Computed values

At the SevenNet-0 (machine-learned potential) level, Pb$_{2}$SbF (P4/mmm) shows a lowest q = 0 optical phonon frequency ν$_{opt}$ (minus sign if imaginary) of -25.94 cm-1.
At the rigid-ion Morse (force field) level, h-BN-type MgO (pressurized to 16 GPa) shows a lowest q = 0 optical phonon frequency ν$_{opt}$ (minus sign if imaginary) of 263.9 cm-1.
According to DFT (PBEsol), rutile-type ZrO2 (P42/mnm) (-0.75% biaxial strain in the (001) plane) has a lowest q = 0 optical phonon frequency ν$_{opt}$ (minus sign if imaginary) of 99.47 cm-1, a one-third of the trace of the high-frequency dielectric tensor of 5.163, a n$_{∞}$ (orientational average) of 2.272 and a birefringence Δn (n$_{e}$ − n$_{o}$) of 0.138. In experiments on unstrained ZrO2 (phase not stated), the electronic permittivity is 4.8 (refractive index squared), the refractive index is 2.2 (at 633 nm) and the size of the birefringence is 0.07.
According to DFT (PBE), KNaTa$_{2}$O$_{6}$ (P4/mmm) has a lowest q = 0 optical phonon frequency ν$_{opt}$ (minus sign if imaginary) of -50.24 cm-1 and a one-third of the trace of the high-frequency dielectric tensor of 5.347.
According to PET-OMat-S+D3(BJ) (machine-learned potential), chalcopyrite LiInS$_{2}$ (I$\bar{4}$2d) has a lowest q = 0 optical phonon frequency ν$_{opt}$ (minus sign if imaginary) of 83.59 cm-1.
According to DFT-LDA, β-GaSe (P6$_{3}$/mmc) (pressurized to 0.5 GPa) has a lowest q = 0 optical phonon frequency ν$_{opt}$ (minus sign if imaginary) of 21.59 cm-1.
At the DFT (r2SCAN) level, TlVO$_{3}$ (Pbcm) shows a lowest q = 0 optical phonon frequency ν$_{opt}$ (minus sign if imaginary) of 25.14 cm-1.
At the DFT-LDA level, Ga$_{2}$PSb (R$\bar{3}$m) (lattice parameters set to In$_{2}$PSb values) shows a lowest q = 0 optical phonon frequency ν$_{opt}$ (minus sign if imaginary) of -31.43 cm-1.
At the DFT (r2SCAN) level, LaCu$_{2}$ (P6/mmm) shows a lowest q = 0 optical phonon frequency ν$_{opt}$ (minus sign if imaginary) of 107.5 cm-1.
According to PET-OMat-S (machine-learned potential), a sheet of Bi$_{2}$SeTe$_{2}$ has a lowest q = 0 optical phonon frequency ν$_{opt}$ (minus sign if imaginary) of 35.91 cm-1.
According to AM05, a sheet of PbZnTe$_{2}$ has a lowest q = 0 optical phonon frequency ν$_{opt}$ (minus sign if imaginary) of 19.47 cm-1.
According to r2SCAN+D3(BJ), HfPtS$_{2}$Se$_{2}$ (P3m1) has a lowest q = 0 optical phonon frequency ν$_{opt}$ (minus sign if imaginary) of 25.15 cm-1.
According to GFN1-xTB (tight binding), In2PAs (P-4m2) (-1.2% biaxial strain in the (001) plane) has a lowest q = 0 optical phonon frequency ν$_{opt}$ (minus sign if imaginary) of 29.66 cm-1.
At the DFT (PBE) level, TaN (P63/mmc) shows a lowest q = 0 optical phonon frequency ν$_{opt}$ (minus sign if imaginary) of 116.0 cm-1.
According to SevenNet-l3i5+D3(BJ) (machine-learned potential), ZnLaScO4 (I4mm) has a lowest q = 0 optical phonon frequency ν$_{opt}$ (minus sign if imaginary) of -192.9 cm-1.
According to GFN1-xTB (tight binding), In$_{3}$PAs$_{2}$ (Pmm2) ((001) plane strained biaxially by +1%) has a lowest q = 0 optical phonon frequency ν$_{opt}$ (minus sign if imaginary) of 18.39 cm-1.
According to GFN1-xTB (tight binding), GeSi2 (I-4m2) (-0.5% biaxial strain in the (001) plane) has a lowest q = 0 optical phonon frequency ν$_{opt}$ (minus sign if imaginary) of 81.48 cm-1.
At the AM05 level, rutile SnO$_{2}$ (P4$_{2}$/mnm) shows a lowest q = 0 optical phonon frequency ν$_{opt}$ (minus sign if imaginary) of 107.8 cm-1.
According to SevenNet-0 (machine-learned potential), Ba2LaAsO6 (Fm-3m) has a lowest q = 0 optical phonon frequency ν$_{opt}$ (minus sign if imaginary) of 82.20 cm-1.
According to SevenNet-0 (machine-learned potential), wurtzite GaN (P63mc) (+3.6% biaxial strain in the (0001) plane, other dimensions held) has a lowest q = 0 optical phonon frequency ν$_{opt}$ (minus sign if imaginary) of 137.3 cm-1.
At the DFT (PBEsol) level, A15 Mo$_{3}$Si (Pm$\bar{3}$n) shows a lowest q = 0 optical phonon frequency ν$_{opt}$ (minus sign if imaginary) of 146.3 cm-1.
According to MACE-MPA-0 (machine-learned potential), SnSi$_{4}$C$_{5}$ (I$\bar{4}$) has a lowest q = 0 optical phonon frequency ν$_{opt}$ (minus sign if imaginary) of 203.1 cm-1.
According to GFN1-xTB (tight binding), SnGe (C2/m) (+2.25% equibiaxial strain in (001), other strain components zero) has a lowest q = 0 optical phonon frequency ν$_{opt}$ (minus sign if imaginary) of 25.70 cm-1.
According to PET-OMat-S (machine-learned potential), Zr$_{4}$SiGe$_{3}$ (Pmm2) has a lowest q = 0 optical phonon frequency ν$_{opt}$ (minus sign if imaginary) of 85.60 cm-1.